Computed values

formula, symmetry, functional, frequency of the highest polar LO mode [cm-1]
calcium magnesium molybdenum oxide (Ca2MgMoO6), "P2_1/c, #14", r2SCAN, 774